formula & space group & case & method & remark & defect formation energy [eV] \\
\hline
Ag$_{2}$Al & #189 & neutral interstitial aluminum, Al-rich limit, 27-atom supercell & SG4 & doubtful: it includes the strain energy of another functional's geometry & 2.93 \\